Computed values

When Al<sub>4</sub>CuTi<sub>5</sub> (#123) is calculated with PET-OMat-S (machine-learned potential), the heat of formation is -0.35 eV atom⁻¹.
When NiCo<sub>3</sub>SiGe (#31) is calculated with LDA, the N(E) within ~0.4 eV of E<sub>F</sub> is 0.891 states/eV per atom, the spin polarization around the Fermi energy is -28.31 % and the largest on-site spin moment is 0.641 μB.
When In substituting for Co in Co3Si (P63/mmc) (1 in 18) is calculated with r2SCAN+rVV10, the substitutional energy is 2.04 eV.
When Cd<sub>3</sub>Mg<sub>3</sub>S<sub>2</sub>Te<sub>4</sub> (#1) is calculated with r2SCAN, the cell length a is 4.462 Å, the b is 8.891 Å and the unit-cell edge length c is 9.731 Å.
When a (10-10) slab of Zr<sub>2</sub>Si (dizirconium silicide) (#189) (d<sub>slab</sub> = 19.0 Å) is calculated with PBEsol, the work function is 3.68 eV.
We ran PBEsol+SOC on a (0001) film of Pd<sub>3</sub>Rh<sub>2</sub> (t<sub>film</sub> ≈ 11 Å, surface ∥ parent {111}_cubic, outermost Rh → Cu) and found that its N(E) within ~0.2 eV of E<sub>F</sub> is 1.133 states/eV per atom.
When the (110) surface of Ti3PN (Cmcm) (9.1 Å film) is calculated with LDA (remark: doubtful: it includes the strain energy of another functional's geometry), the surface energy γ is 2.76 J m⁻².
When Ti at the vanadium position in VMgO<sub>2</sub> (#141) (site fraction 1/8) is calculated with r2SCAN, the total magnetic moment per cell is 1 μB and the largest on-site spin moment is 2.306 μB.
We ran r2SCAN on Ni at the Fe position (site 1 of 2) in Fe<sub>3</sub>O<sub>4</sub> (iron(II,III) oxide) (#38) (site fraction 1/18) and found that its cell length a is 9.852 Å, its b is 2.794 Å, its unit-cell edge length c is 9.799 Å and its volume change per atom is 0.273 %.
When As at the Nb position in L12 Ru<sub>3</sub>Nb (#221) (site fraction 1/8) is calculated with r2SCAN+SOC (remark: doubtful), the substitutional energy is 1.69 eV.
We ran r2SCAN+rVV10 on a neutral vacancy on the W sublattice (next to 2 Mo and 6 Ta) in MoW<sub>6</sub>Ta<sub>5</sub> (#71) (24-atom supercell, elemental reference states) and found that its formation energy E<sub>f</sub> is 3.77 eV.
We ran DD-RSH-CAM on a neutral vacancy on the C sublattice (site 1 of 8) in TiSi<sub>7</sub>C<sub>8</sub> (#8) (32-atom supercell) and found that its calculated largest energy gap near the Fermi level is 1.246 eV and its calculated energy of the lowest unoccupied state relative to the highest occupied state is 0.354 eV.